Formula; System; Theory; Remark; Standard Gibbs free energy change at 25 °C [kJ/mol]
aqueous conversion of [La(HPO4)(H2O)8]⁺ (capped square antiprismatic, singlet, ligand bound by 1 phosphoryl O, protonated at phosphoryl O) to [La(HPO4)(H2O)7]⁺ (dodecahedral, singlet, ligand bound by 1 phosphoryl O, protonated at phosphoryl O); "balanced by liquid water; ligand, in any protonation state: phosphate"; LC-ωPBE-D3(BJ)/SMD//B3LYP-D4 with no outer waters; not checked against measurements; -4.7